r2SCAN meta-GGA gives a substitutional Y impurity at the Hf site adjacent to a H interstitial defect in HfZrO4 (space group Pc) (polar o-phase, Hf/Zr on alternating (001) planes, q = -2, defect point group C1) a H–Zr bond length at the defect of 1.992 Å and a total spin magnetic moment of 0 μB.
rev-vdW-DF2 predicts that the reaction Mo(CO)4* → Mo(CO)3* + CO* on Si-terminated Mo5Si3(110) has a Mo-C bond length in the transition state (breaking bond) of 2.85 Å, a ν_imag of the transition state (magnitude, slab frozen) of 15 cm⁻¹, a q_Bader(ads) at the TS of -1.20 e and a zero-point energy correction to the forward activation energy of 0.00 eV.
optB88-vdW//rev-vdW-DF2 predicts that SiH3CH3(a) → CH3(a) + SiH3(a) at the Si-terminated CoSi2(111) surface (remark: the same calculation in rev-vdW-DF2 missed its lab check) has a transition-state energy relative to the adsorbed reactant of 1.80 eV and a transition-state energy referenced to the vapour-phase reactant of 1.46 eV.
r2SCAN (VASP) predicts that Mg replacing Al at the coherent twin interface with (111) twin plane in Al3Sc (space group Pm-3m) (reflection twin) has a relaxation volume at a bulk-like site far from the fault plane of 6.4 Å³.
LC-ωPBE-D3(BJ)/SMD//B3LYP-D4 predicts that the aqueous cleavage of the Si-N bond of Si(OH)3-NH2 (a cluster model of silicon nitride) by F⁻ (2 further explicit waters, etchant at 1 mol/L, associative path) (remark: this method missed its lab check) has a free energy of the pre-reaction complex with respect to the isolated reactants at 25 °C of 8.3 kJ/mol, a Gibbs free energy change at 25 °C from the separated reactants to transition state 1 (Si-F bond-forming step) of 41.6 kJ/mol, a ΔG of the first intermediate (adduct) vs. separated reactants at 25 °C of 24.5 kJ/mol, a ΔG‡(TS2, H transfer) measured from the separated reactants at 25 °C of 37.3 kJ/mol, a ΔG(IM2) relative to isolated reactants (adduct, T = 25 °C) of 25.5 kJ/mol and a relative free energy ΔG of the adduct INT3 at 25 °C with the separated reactants as reference of 11.4 kJ/mol.
PBE0-D3(BJ)//ωB97X-D3(BJ) gives gaseous Ir(OMe)2 (name: dimethoxoiridium) (remark: not checked against measurements; a ground state's spin is unsure) a VIE of 8.00 eV, an adiabatic ionization energy of 7.36 eV, an EA_v of 1.10 eV and an adiabatic electron affinity Eea of 1.66 eV.
HSE06 hybrid DFT predicts that a N interstitial defect in InGaZnO4 (space group P2/m) (Ga and Zn ordered in rows, charge +2, spin 1/2, about Cs symmetry, nucleus: O with 1 N at 1.33 Å, 1 Ga at 2.09 Å and 2 In at 2.37 to 2.39 Å, 1.33 Å from the atom with the most spin) has an oxygen-17 hyperfine interaction tensor eigenvalue closest to zero of 10.5 MHz, an intermediate-magnitude principal value of the ¹⁷O hyperfine tensor of 13.2 MHz, a ¹⁷O principal hyperfine coupling constant (largest in magnitude) of -82.4 MHz and a core-polarization contribution to the ¹⁷O isotropic hyperfine coupling constant of 24.0 MHz.
optB88-vdW//rev-vdW-DF2 gives AlH(CH3)Cl/θ-CuAl2(001) (Al-terminated) (remark: the same calculation in rev-vdW-DF2 missed its lab check) a chemisorption or physisorption energy (negative if bound) of -1.78 eV and a formation energy referenced to solid Al and gas-phase CH4, HCl and H2 of -2.02 eV.
ωB97M-V/SMD//B3LYP-D4 with no outer waters predicts that aqueous [In(C2F3O2)(H2O)5]²⁺ (octahedral, singlet, ligand bound by 1 carboxyl O; ligand, in any protonation state: trifluoroacetate) has an E_HOMO of -11.322 eV, a LUMO level (possibly a diffuse orbital) of -0.105 eV, a continuum solvation free energy ΔG_solv of -1054.9 kJ/mol and a dipole moment (origin at the center of mass) of 28.12 D.
r2SCAN+rVV10 predicts that AlN in the flat-layer P6_3/mmc-type hexagonal structure (planarity imposed), with Zn on 8.33% and Ta on 4.17% of cation sites (no applied stress, one SQS realization with cell contents Al42Zn4Ta2N48) has an average Bader charge per Al atom of 2.52 e, an average Bader charge per Zn atom of 1.16 e, an average Bader charge per Ta atom of 2.56 e and an average Bader charge per N atom of -2.41 e.
PBEsol ΔSCF on r2SCAN+rVV10 geometries gives a C atom (bonded to H, N and C; one of 2 alike) of intact adsorbed pyridine on fluorinated monoclinic HfO2(-111), with 18.3 F per nm² (coverage 0.76 per nm²) (remark: not checked against measurements; the surface is metastable, as it has a lower form; a bond of the surface opens) a core-level C 1s binding-energy shift (relative to C bonded to H, N and C in gaseous pyridine) of 0.74 eV.
PBE0-D3(BJ)/SMD//B3LYP-D4 predicts that the aqueous-phase reaction between NH3 and SiF(OH)3 forming HF and Si(OH)3(NH2) (1 M in pure H2O, no dissociation, no explicit solvent waters) (remark: checked against only a few measurements; the continuum hydrates HF too weakly) has a Gibbs free energy of reaction at 25 °C of 75.1 kJ/mol.
r2SCAN meta-GGA gives InGaZnO4 (R3m) doped with zirconium to 4.9×10²⁰ atoms/cm³ (4% of the gallium sites) (layered Ga/Zn ordering, periodically repeated neutral impurities, r2SCAN lattice of the pure host crystal, spin-orbit coupling not included) (remark: not checked against measurements) a free-electron count per dopant of 1.
transition-state theory on rev-vdW-DF2//r2SCAN+rVV10 predicts that the reaction APTES → C9H22NO3Si* + H* (by N-H scission; APTES = (3-aminopropyl)triethoxysilane) on amorphous Al2O3 with 7.2 OH per nm² (1.11 nm² cell, gas at 10 Pa) (remark: this method missed its lab check on sticking probabilities; crowded by its periodic images; one patch of a glass that a learned potential made; the slab has a lower form; with estimated vibrations) has a log10(k/s⁻¹) from the adsorbed state at 250 °C of -1.7.
DFT (PBEsol) gives Sr3Sn5 (space group Cmcm) (r2SCAN cell and atomic positions, with c > a > b) a ballistic conductance per unit area across the (111) plane of 0.241 ×10¹⁵ S/m².
r2SCAN meta-GGA gives the Σ9 (221) twin boundary in B20 CoSi (remark: not checked against measurements) a bulk cleavage energy on the grain boundary planes of 4.60 J/m^2.